Computed values

CaNiSb in Pnma by r2SCAN → wavelength (dip in reflectance) 700 nm, reflectance (dip in reflectance) 29 %
Ba2MgPd4In3 in P-4m2 by r2SCAN → formation energy -0.66 eV per atom
Ni2PdF8 in C2/m by r²SCAN+U → electrons per atom (filled shells, Ni 3d) 8.1, band centre from the valence band top (filled shells, Ni 3d) -1.85 eV, electrons per atom (filled shells, Pd 4d) 7.6, band centre from the valence band top (filled shells, Pd 4d) -3.48 eV, electrons per atom (filled shells, F 2p) 5.6, band centre from the valence band top (filled shells, F 2p) -2.95 eV
niocalite (Ca7NbSi4O17F) by r2SCAN → electrons per atom (filled shells, Nb 4d) 2.5, band centre from the valence band top (filled shells, Nb 4d) -3.33 eV, electrons per atom (filled shells, Si 3p) 0.9, band centre from the valence band top (filled shells, Si 3p) -3.64 eV, electrons per atom (filled shells, O 2p) 5.2, band centre from the valence band top (filled shells, O 2p) -2.04 eV
Mn2NbV3O12 in C2/m by r²SCAN+U → site moments (Nb) 0.03 μB
SrMgCuZn2 in Imm2 by r2SCAN → electrons per atom (filled shells, Cu 3d) 9.9, band centre from the Fermi level (filled shells, Cu 3d) -3.03 eV, electrons per atom (filled shells, Zn 3d) 10, band centre from the Fermi level (filled shells, Zn 3d) -7.34 eV
HfZrFe2 in Fm-3m by r2SCAN (remark: metallic, and in good metals electrons carry most of the heat) → bulk over shear modulus 1.97, longitudinal sound speed 4.82 km/s, transverse sound speed 2.65 km/s, mean sound speed 2.96 km/s, Debye temperature 351 K, minimum lattice thermal conductivity 0.90 W/(m K)
K2S2 in P-62m by r²SCAN+rVV10 → mean Bader charge (K) 0.80 e, mean Bader charge (S) -0.80 e
Sr3Au3Zn8 in Immm by r2SCAN → absorption of a small sphere in water (400 to 700 nm) 20 μm²/μm³, absorption of a small sphere in water (700 to 1350 nm) 4.2 μm²/μm³
Ta3FeRu4 in Pmmm by r2SCAN → plasma frequency 2.81 eV, rms Fermi velocity 3.20 ×10⁵ m/s, resistivity times mean free path 21.1 ×10⁻¹⁶ Ω m², lowest plasma frequency 1.82 eV, highest plasma frequency 3.89 eV, resistivity times mean free path along best axis 11.2 ×10⁻¹⁶ Ω m²
K4InNp3Se8 in R-3m by r²SCAN+rVV10 → site moments (In) 0.06 μB, site moments (Np) 3.73 μB
CuInTe2 in I-42d by r²SCAN with spin–orbit coupling → valence split off energy 0.52 eV, valence spin splitting 0.00 meV, valence spin splitting coefficient α 0.18 eV Å, conduction spin splitting 0.00 meV, conduction spin splitting coefficient α 0.25 eV Å